Compound, Symmetry, Case, Method, Remark, Result
zinc-blende ZnS, F-43m, "interstitial P, with the pure elements as reservoirs", HSE06 hybrid DFT, a lower state may be missing; not checked against measurements, defect formation energy E^f for a mid-gap Fermi level 4.05 eV; favoured charge state with the Fermi energy at the middle of the band gap 0.00 e; formation energy E_f of the defect with charge +3 for a Fermi level at the top of the valence band 1.37 eV; formation energy E_f of the defect with charge +1 for a Fermi level at the top of the valence band 2.50 eV; formation energy E_f of the defect with charge 0 for a Fermi level at the top of the valence band 4.05 eV; formation energy E_f of the defect with charge -1 for a Fermi level at the top of the valence band 6.13 eV
MgSe4Zn3, P-43m, "Ag incorporated on the Mg sublattice, ordered structure, atoms exchanged with the bulk elements", r2SCAN with HSE06 band edges, not checked against measurements, defect formation energy E^f for a mid-gap Fermi level 3.03 eV; favoured charge state with the Fermi energy at the middle of the band gap -1 e
Ta3N5, Cmcm, "Ba on Ta's site, on the 4c site with 6 N neighbours at a mean 2.08 Å, with the pure elements as reservoirs", r2SCAN with HSE06 band edges, not converged with the cell's size; not checked against measurements, defect formation energy E^f for a mid-gap Fermi level 6.41 eV; favoured charge state with the Fermi energy at the middle of the band gap 1 e
Al3InP4, P-43m, "vanadium incorporated on the Al sublattice, ordered structure, atoms exchanged with the bulk elements", rev-vdW-DF2 with HSE06 band edges, not checked against measurements, defect formation energy E^f for a mid-gap Fermi level 1.66 eV; favoured charge state with the Fermi energy at the middle of the band gap 0.00 e
InAl3As4, P-43m, "Sr on Al's site, an ordered alloy, with the pure elements as reservoirs", HSE06 hybrid DFT, not checked against measurements, defect formation energy E^f for a mid-gap Fermi level 0.87 eV; favoured charge state with the Fermi energy at the middle of the band gap -1 e; formation energy E_f of the defect with charge 0 for a Fermi level at the top of the valence band 1.49 eV; formation energy E_f of the defect with charge -1 for a Fermi level at the top of the valence band 1.95 eV
Ga3AlP4, P-43m, "Co on Al's site, an ordered alloy, with the pure elements as reservoirs", HSE06 hybrid DFT, a hybrid suits this metal reservoir poorly; not checked against measurements, defect formation energy E^f for a mid-gap Fermi level 0.98 eV; favoured charge state with the Fermi energy at the middle of the band gap -1 e; formation energy E_f of the defect with charge 0 for a Fermi level at the top of the valence band 1.82 eV; formation energy E_f of the defect with charge -1 for a Fermi level at the top of the valence band 2.12 eV
AlAs8Ga7, F-43m, "Cr incorporated on the Ga sublattice, chemically ordered alloy, 4a site, 4 As neighbors, mean bond length 2.46 Å, elemental reservoirs", rev-vdW-DF2 with HSE06 band edges, not checked against measurements, defect formation energy E^f for a mid-gap Fermi level 1.77 eV; favoured charge state with the Fermi energy at the middle of the band gap 0.00 e
rutile F2Mg, P42/mnm, "Ru interstitial defect, μ_i = μ_i(pure element) for every species", rev-vdW-DF2 with HSE06 band edges, a lower state may be missing; an unsure finite-size correction; not checked against measurements, defect formation energy E^f for a mid-gap Fermi level 6.93 eV; favoured charge state with the Fermi energy at the middle of the band gap 2 e